First-principles data

Task: estimate the transition-state theory on optB88-vdW//r2SCAN+rVV10 (no better than guessing on published processes) result for the initial uptake of methoxo(methyl)bis(methylcyclopentadienyl)hafnium after the inhibitor acetylacetone (enol) (100 Pa; a full layer wherever it stays) on clean W(110) vs. a-Si3N4 bearing 4.3 NH2/nm² and 4.3 NH/nm² (p_precursor = 10 Pa) (remark: r2SCAN+rVV10 missed its lab check on sticking probabilities; first steps on ideal surfaces, not a film's selectivity; one patch of a glass that a learned potential made; the limits are for a further step that takes 1 s or no time; the slab has a lower form; this approach missed its lab check on selectivity; uptake on W(110) may be too high).
Answer: lower limit of log10 of the uptake-rate ratio W(110)/Si3N4 at 150 °C 50.4, lower limit of log10 of the uptake-rate ratio W(110)/Si3N4 at 250 °C 40.9, lower limit of log10 of the uptake-rate ratio W(110)/Si3N4 at 350 °C 34.5, upper bound for the uptake rate on W(110) relative to that on Si3N4, as log10, at 150 °C 71.4, upper bound for the uptake rate on W(110) relative to that on Si3N4, as log10, at 250 °C 57.8 and upper bound for the uptake rate on W(110) relative to that on Si3N4, as log10, at 350 °C 48.6